First-principles data

P4/nmm WO3(001) on C2/c BiVO4(010) | r²SCAN+rVV10 with HSE06 band edges | valence-band offset (WO3 minus BiVO4) -1.61 eV | conduction-band offset (WO3 minus BiVO4) -3.08 eV
zinc-blende ZnTe(100)/chalcopyrite CuInTe2(001), fit 2 | r²SCAN+rVV10 with HSE06 band edges | valence-band offset (ZnTe minus CuInTe2) -0.449 eV | conduction-band offset (ZnTe minus CuInTe2) 0.754 eV
α-SnWO4(110)/orthorhombic Ca2Sn(101) | r²SCAN+rVV10 with HSE06 band edges | valence-band offset (SnWO4 minus Ca2Sn) -1.97 eV | conduction-band offset (SnWO4 minus Ca2Sn) -0.568 eV
cubic Ar(111)/orthorhombic Y3TaO7(110) | r²SCAN+rVV10 with HSE06 band edges | valence-band offset (Ar minus Y3TaO7) -3.69 eV | conduction-band offset (Ar minus Y3TaO7) 1.66 eV